Simulation summary

Compound; Case; Theory; Remark; Activation barrier (from the adsorbed state) [eV]
amorphous Si3N4 with 4.3 NH2 and 4.3 NH per nm², carrying the product of N-H* + MoCp2H2 → N-MoH2(C5H5)* + CpH; reaction MoH2(C5H5)* + H2 → MoH3* + CpH, slab cell with a surface area of 1.16 nm²; optB88-vdW//r2SCAN+rVV10; "not checked against measurements; a lower path may exist; includes a rearrangement of the surface; its edge-sharing tetrahedra may be unusually reactive; one patch of a glass that a learned potential made; the slab has a lower form"; 0.59